Computed values

Q: What does MGGAC give for GdHAt₂ (space group P6₃/mmc, hexagonal) (at the lattice parameters of LuHAt₂)?
A: The net magnetic moment is 1.75 μB/atom.

Task: estimate the HSE06 result for InGa₄N₄Sb (space group R3m, rhombohedral) (remark: doubtful).
Answer: density of states within about 0.2 eV of the Fermi level 0.082 states/eV per atom

Q: What does MACE-MPA-0 (machine-learned potential) give for Mg₃RhGa₂ (space group Immm, orthorhombic) (+2% [100] uniaxial strain) (remark: doubtful: it relaxed to a cell whose proportions differ from the given one's by over 8%)?
A: The energy relative to the unstrained cell is 1.080 meV/atom and the uniaxial stress, positive in tension is 0.875 GPa.

Q: What does HSE06 give for Al₄NP₂As (space group Pm, monoclinic)?
A: The volume is 17.9 Å³/atom.